Computed values

Q: What does PET-OMAD-S (machine-learned potential) give for Au6Sb3TeSe2 (Cm, #8)?
A: The bulk modulus B0 is 86 GPa.

Task: estimate the MACE-MPA-0 (machine-learned potential) result for MgCd4S2Te3 (R3m, #160).
Answer: bulk modulus B0 39 GPa

Task: estimate the rev-vdW-DF2 result for Ge2Sb2S2Te3 (R3m, #160).
Answer: bulk modulus B0 34 GPa

Q: What does PET-OMat-S (machine-learned potential) give for Pt2Ni2AgIrAl6 (I4mm, #107)?
A: The bulk modulus B0 is 164 GPa.

Q: What does PBEsol give for Sn3GeSi (R3m, #160)?
A: The bulk modulus B0 is 52 GPa.

Task: estimate the HSE06 result for MgLa2Ag (Fm-3m, #225).
Answer: bulk modulus B0 40 GPa

Task: estimate the PET-OMAD-S (machine-learned potential) result for NbSi3C3Sn (Pm, #6).
Answer: bulk modulus B0 118 GPa

Q: What does HSE06 give for MoCu3Al2 (P4/mmm)?
A: The bulk modulus B0 is 153 GPa.

Task: estimate the rVV10 result for InSnTe (R-3m, #166).
Answer: bulk modulus B0 27 GPa

Q: What does GFN1-xTB (tight binding) give for Ga6P3As2Sb (P3m1)?
A: The bulk modulus B0 is 63 GPa.

Q: What does PBEsol give for CuAuCdSiTe4 (I-4, #82)?
A: The bulk modulus B0 is 55 GPa.

Q: What does PET-MAD-S 1.6 (machine-learned potential) give for NaRhTe2 (R-3m, #166)?
A: The bulk modulus B0 is 44 GPa.

Q: What does PBEsol give for HfGeSi2O8 (Immm)?
A: The bulk modulus B0 is 254 GPa.

Task: estimate the PET-MAD-S 1.6 (machine-learned potential) result for MgCd2HgS4 (Pm, #6).
Answer: bulk modulus B0 59 GPa

Q: What does PBEsol give for HfNi2Ge (P63/mmc, #194)?
A: The bulk modulus B0 is 186 GPa.

Task: estimate the PET-OMat-S (machine-learned potential) result for ZnInAsSe (R3m, #160).
Answer: bulk modulus B0 50 GPa

Q: What does PET-OMat-S (machine-learned potential) give for PbCdZn6Se8 (P-42m, #111) (remark: doubtful: the cell is unstable against strain in DFT)?
A: The bulk modulus B0 is 49 GPa.

Q: What does PBEsol give for YSeF (P-6m2, #187)?
A: The bulk modulus B0 is 101 GPa.

Task: estimate the PBEsol result for Zn2PbGeP4 (I-4).
Answer: bulk modulus B0 73 GPa

Q: What does LDA give for NbIrAl2 (P4/mmm)?
A: The bulk modulus B0 is 196 GPa.

Q: What does HSE06 give for CsAlH4 (F-43m, #216)?
A: The bulk modulus B0 is 7 GPa.

Task: estimate the PBE0 result for BaCuF4 (P4/mbm, #127).
Answer: bulk modulus B0 58 GPa

Q: What does PET-OMAD-S (machine-learned potential) give for SiC (Pnnm, #58)?
A: The bulk modulus B0 is 196 GPa.
Measurements on SiC (β (cubic), F-43m) find a bulk modulus of 224 GPa.

Task: estimate the HSE06 result for Ba2AuCu (R3m, #160).
Answer: bulk modulus B0 18 GPa